Calculated properties

At the optB88-vdW//rev-vdW-DF2 level, the reaction Me-amd* + HI* → HMe-amd* + I* on Ru(0001) (HMe-amd: N,N'-dimethylacetamidine, Me-amd: N,N'-dimethylacetamidinate) (remark: the same calculation in rev-vdW-DF2 missed its lab check) shows an E$_{a}$ relative to separately adsorbed reactants of 0.25 eV.

At the RPBE//rev-vdW-DF2 level, the reaction Mo(N(CH3)2)2* + O* → Mo(CH3NCH2)(N(CH3)2)* + OH* on Mo(321) shows an E$_{a}$ relative to separately adsorbed reactants of 1.11 eV.

According to RPBE//rev-vdW-DF2, the reaction Co(Cp)* + H* → Co* + CpH* on Co/Si-terminated CoSi(100) (remark: the saddle is only one stage's, and another may be higher; DFT didn't follow the whole path) has an E$_{a}$ relative to separately adsorbed reactants of 3.12 eV.

According to optB88-vdW//rev-vdW-DF2, the Langmuir–Hinshelwood reaction of Ta(NH$_{2}$)F* with H* yielding Ta(NH$_{2}$)* and HF* on N-terminated epsilon-TaN(10$\bar{1}$1) (remark: the same calculation in rev-vdW-DF2 missed its lab check; freeing the products takes more than this barrier; a much lower path may exist; a reactant or product has no intact minimum) has an E$_{a}$ relative to separately adsorbed reactants of 3.40 eV.

At the rev-vdW-DF2 level, the reaction (Cp)* + O* → cyclo[CCHCHCHCH]* + OH* on Co(0001) (remark: this method missed its lab check) shows an E$_{a}$ relative to separately adsorbed reactants of 1.40 eV.

According to optB88-vdW//rev-vdW-DF2, the step in which adsorbed Al(CH3)2ClF and adsorbed RuF4 react to give adsorbed Ru(CH3)F4 and adsorbed Al(CH3)ClF on Al-terminated RuAl(100) (remark: the same calculation in rev-vdW-DF2 missed its lab check; the barrier may be too low, as DFT didn't follow the whole path) has an E$_{a}$ relative to separately adsorbed reactants of 0.99 eV.

According to RPBE//rev-vdW-DF2, the reaction Ir(acac)(CO)2* + O* → Ir(CO)2* + CH3C(O)2CHC(CH3)O* on Ir(211) (acac: acetylacetonate) (remark: the saddle is only one stage's, and another may be higher; DFT didn't follow the whole path; the saddle is mainly another motion than the bond's breaking) has an E$_{a}$ relative to separately adsorbed reactants of 2.44 eV.

According to optB88-vdW//rev-vdW-DF2, the elementary step Al(CH$_{3}$)$_{2}$Cl$_{2}$* + TiCl$_{3}$* → Ti(CH$_{3}$)Cl$_{3}$* + Al(CH$_{3}$)Cl$_{2}$* on the Al-terminated (110) surface of γ-TiAl (remark: the same calculation in rev-vdW-DF2 missed its lab check; the saddle is only one stage's, and another may be higher; DFT didn't follow the whole path; the saddle is mainly another motion than the bond's breaking) has an E$_{a}$ relative to separately adsorbed reactants of 0.69 eV.

At the rev-vdW-DF2 level, the reaction Ti(N(CH3)2)4* + H* → Ti(N(CH3)2)3* + HN(CH3)2* on Al-terminated Al3Ti(110) (remark: this method missed its lab check; only an estimate, as no saddle converged) shows an E$_{a}$ relative to separately adsorbed reactants of 0.96 eV.

At the rev-vdW-DF2 level, the reaction Mo((CH3)3CNH)((CH3)3CN)(NH2)* + H* → Mo((CH3)3CN)(NH2)* + (CH3)3CNH2* on Mo/N-terminated β-Mo2N(001) (remark: this method missed its lab check; the program warned about an electronic state; the saddle is only one stage's, and another may be higher; DFT didn't follow the whole path) shows an E$_{a}$ relative to separately adsorbed reactants of 2.04 eV.

At the RPBE//rev-vdW-DF2 level, the TaBr$_{5}$ + SiCl$_{3}$ → TaBr$_{4}$ + SiBrCl$_{3}$ reaction with all species adsorbed on Si-terminated TaSi$_{2}$(10$\bar{1}$2) (remark: the surface itself rearranges; the barrier may be far too high, as the path may not begin at the reactant's lowest pose; only an estimate, as no saddle converged) shows an E$_{a}$ relative to separately adsorbed reactants of 1.20 eV.

At the optB88-vdW//rev-vdW-DF2 level, the reaction Pt(acac)* + H* → Pt* + Hacac* on Si-terminated PtSi(011) (axes b < a < c) (Hacac: acetylacetone (enol), acac: acetylacetonate) (remark: the same calculation in rev-vdW-DF2 missed its lab check; the barrier may be far too high, as the path may not begin at the reactant's lowest pose) shows an E$_{a}$ relative to separately adsorbed reactants of 2.02 eV.

According to r2SCAN+rVV10//rev-vdW-DF2, CH$_{3}$CH(CH$_{3}$)NC(CH$_{3}$)O* + O* -> CH$_{3}$C(CH$_{3}$)NC(CH$_{3}$)O* + OH* on Cu (111) (remark: the same calculation in rev-vdW-DF2 missed its lab check) has an E$_{a}$ relative to separately adsorbed reactants of 1.12 eV.

According to optB88-vdW//rev-vdW-DF2, the reaction Al(CH3)3Cl* + Rh(CO)2* → Al(CH3)2Cl* + Rh(CH3)(CO)2* on Rh(111) (remark: the same calculation in rev-vdW-DF2 missed its lab check; a pose with a barely broken bond is lower; the barrier may be too low, as DFT didn't follow the whole path; only an estimate, as no saddle converged) has an E$_{a}$ relative to separately adsorbed reactants of 0.17 eV.

At the RPBE//rev-vdW-DF2 level, the reaction SiCl* + H* → HCl* + Si* on Si-terminated C49-TiSi2(021) (axes a < c < b) shows an E$_{a}$ relative to separately adsorbed reactants of 1.72 eV.

At the RPBE//rev-vdW-DF2 level, the reaction MoI2* + H* → MoI* + HI* on Si-terminated Mo3Si(110) (remark: probably too high; only an estimate, as no saddle converged) shows an E$_{a}$ relative to separately adsorbed reactants of 1.42 eV.

At the rev-vdW-DF2 level, the conversion of adsorbed RhF$_{5}$ and adsorbed AlH$_{3}$F into adsorbed RhHF$_{5}$ and adsorbed AlH$_{2}$F on Al/Rh-terminated RhAl(110) (remark: this method missed its lab check; only an estimate, as no saddle converged; further bonds break past the saddle) shows an E$_{a}$ relative to separately adsorbed reactants of 1.48 eV.

At the optB88-vdW//rev-vdW-DF2 level, the W(110) surface reaction step AlH$_{3}$F(s) + WOF$_{3}$(s) → WHOF$_{3}$(s) + AlH$_{2}$F(s), with (s) denoting an adsorbed surface species (remark: the same calculation in rev-vdW-DF2 missed its lab check; the saddle is only one stage's, and another may be higher; DFT didn't follow the whole path) shows an E$_{a}$ relative to separately adsorbed reactants of 1.37 eV.

According to RPBE//rev-vdW-DF2, the formation of RuCl(CO)3* and SiClI3* from RuCl2(CO)3* and SiI3* on the Ru/Si-terminated (110) facet of CsCl-structured RuSi (remark: further bonds break past the saddle) has an E$_{a}$ relative to separately adsorbed reactants of 0.78 eV.